DFT results

Compound, Case, Theory, Remark, Result
clean AlN(10-10), "surface Al atom (bonded to 3 N, and to C of the adsorbate; 0.2 Å above the adsorbate-free surface's top heavy atom) beside reacted SiMe4 (split into C3H9Si (on Al and N) and CH3 (on Al)), surface concentration Γ = 1.08 nm⁻²", r2SCAN ΔSCF on r2SCAN+rVV10 geometries, "its lab check passed, but had no case like this; its calibration, in a metal, may not carry over; other products may be lower", "core-level Al 2p3/2 binding energy (from the vacuum level of the adsorbate-free surface, calibrated to one measured line) 77.86 eV"
am-Al2O3 with a surface OH concentration of 7.2 per nm², "surface Al atom (bonded to 5 O, and to P of the adsorbate; 2.0 Å below the adsorbate-free surface's top heavy atom) beside intact adsorbed PH3, surface concentration Γ = 0.90 nm⁻²", PBEsol ΔSCF on r2SCAN+rVV10 geometries, "its lab check passed, but had no case like this; one small patch, and a learned potential made the glass; the surface is metastable, as it has a lower form; its calibration, in a metal, may not carry over", "core-level Al 2p3/2 binding energy (from the vacuum level of the adsorbate-free surface, calibrated to one measured line) 79.56 eV"
clean NiAl(110), "surface Al atom (bonded to 6 Ni and 2 Al, and to N of the adsorbate; 0.2 Å above the adsorbate-free surface's top heavy atom) beside intact adsorbed HNEtMe, surface concentration Γ = 1.08 nm⁻²", RPBE ΔSCF on r2SCAN+rVV10 geometries, "its lab check passed, but had no case like this; its calibration, in a metal, may not carry over", "core-level Al 2p3/2 binding energy (from the Fermi level, calibrated to one measured line) 72.77 eV"
bare Al(111) surface, "surface Al atom (bonded to 6 Al, and to Cl of the adsorbate; 0.4 Å above the adsorbate-free surface's top heavy atom) beside reacted SiH2Cl2 (split into ClH2Si (on Al) and Cl (on Al)), surface concentration Γ = 0.91 nm⁻²", PBEsol ΔSCF on r2SCAN+rVV10 geometries, "its lab check passed, but had no case like this; other products may be lower", "core-level Al 2p3/2 binding energy (from the Fermi level, calibrated to one measured line) 73.05 eV; core-level Al 2p3/2 binding-energy shift (relative to the substrate's own line) 0.41 eV"